DFT results

Within r2SCAN, YPdPt4 in P-6m2 is found to have a resistivity times mean free path along worst axis of 14.4 ×10⁻¹⁶ Ω m².

C8H8O14P2Sn4 in P2_1/c was studied in r²SCAN+rVV10, where its electrons per atom (filled shells, Sn 5s) equals 1.7, its band centre from the valence band top (filled shells, Sn 5s) equals -3.51 eV, its electrons per atom (filled shells, Sn 5p) equals 1.1, its band centre from the valence band top (filled shells, Sn 5p) equals -3.41 eV, its electrons per atom (filled shells, H 1s) equals 0.7 and its band centre from the valence band top (filled shells, H 1s) equals -5.37 eV.